Calculated properties

We ran optB88-vdW//rev-vdW-DF2 on PF<sub>3</sub> on Al/Rh-terminated RhAl(110) (remark: the same calculation in rev-vdW-DF2 missed its lab check on binding energies) and found that its harmonic-oscillator adsorption free energy at 10 Pa, 200 °C is -0.43 eV, its harmonic-oscillator adsorption free energy at 10 Pa, 300 °C is -0.18 eV and its harmonic-oscillator adsorption free energy at 10 Pa, 400 °C is 0.07 eV.

When tetragonal (P42/nmc) ZrO<sub>2</sub> doped with 6.25 at.% Si (cation basis) (Zr<sub>30</sub>Si<sub>2</sub>O<sub>64</sub> SQS supercell, one configuration, matched to the polar phase's (001) plane at -2% biaxial strain, own lowest-energy orientation) is calculated with HSE06 on r2SCAN+rVV10 geometries (remark: the same calculation in r2SCAN+rVV10 missed its lab check), the energy difference from the polar Pca2_1 film, E − E<sub>film</sub>(Pca2_1) is -44.7 meV per formula unit.

We ran r2SCAN+rVV10 on the removal of one surface atom as SiH2(g) on (2×1)-reconstructed Si(100) carrying one H on every dimer atom and 0.8 adsorbed HCl/nm² (1.18 nm² surface cell) (remark: not checked against measurements; a rebuilt layer, which a real surface needn't reach; an upper bound) and found that its E<sub>removal</sub> (easiest site found, any ligands from the surface) is 4.85 eV.

We ran harmonic transition-state theory on optB88-vdW//rev-vdW-DF2 on the reaction CH3CH2CH2CH* → CH3CH2CH2C* + H* on Si-terminated C54-TiSi2(111) (remark: the same calculation in rev-vdW-DF2 missed its lab check on barriers) and found that its log10 of the rate constant of the forward reaction in s⁻¹ at 200 °C is 7.8, its log10 of the rate constant of the forward reaction in s⁻¹ at 300 °C is 8.8, its log10 of the rate constant of the forward reaction in s⁻¹ at 400 °C is 9.4 and its log10 of the reverse rate constant in s⁻¹ at 300 °C, per site at unit coverages is 8.5.